Calculated properties

compound & symmetry & case & theory & remark & result \\
\hline
Al5CuNi2Ti2 & P4/mbm & (100) face, 17.4 Å thin film & HSE12 & doubtful: it includes the strain energy of another functional's geometry & surface energy 2.07 J/m2 \\
MgScPt & Pnma & neutral Pt vacancy, 24-atom cell, from the pure elements & rev-vdW-DF2 & doubtful: it includes the strain energy of another functional's geometry & defect formation energy 3.07 eV \\
Au9Sn & C2/m & (100) surface, 4.7 Å film & r2SCAN & - & calculated band gap 0.00 eV \\
KFrI2 & R-3m & (11-20) face, 13.0 Å thin film & HISS & - & ionization energy 6.13 eV \\
In2Cu2Sb & C2/m & - & r2SCAN & doubtful: it includes the strain energy of another functional's geometry & energy of formation 0.09 eV/atom \\
PdPtSi2 & P21/m & Va_Pd^{0} center, 32-atom supercell, referenced to the pure elements & r2SCAN & - & defect formation energy 1.73 eV \\
Fe3Co4NiB4 & Amm2 & Pt substituting for Fe (next to 4 B, 6 Co, 4 Fe and 1 Ni), 1 in 9 & PBEsol & - & density of states within about 0.4 eV of the Fermi level 0.925 states/eV per atom; spin polarisation near the Fermi level -36.58 %; net spin moment of the cell 25.77 μB; largest spin moment on one atom 2.087 μB \\
Al4PAsSb2 & Cm & - & PBEsol & without LO-TO splitting & top optical phonon 404 cm-1 \\
Mg4MnPd5 & P4/mmm & - & HSE12s & not the ground state & spin polarisation near the Fermi level 0.69 %; largest spin moment on one atom 4.558 μB \\
Hf2S3 & R-3 & neutral H interstitial, 30-atom cell, S-rich & r2SCAN+SOC & doubtful: it includes the strain energy of another functional's geometry & defect formation energy 0.51 eV \\
InSbSe & Pm & freestanding sheet, 4 layers thick & HISS & - & calculated smallest direct gap 1.034 eV; hole mass (harmonic mean over directions) 1.454 m_e \\
Hg2ZnSnS4 & P-42m & - & HISS+SOC & - & calculated band gap 0.97 eV \\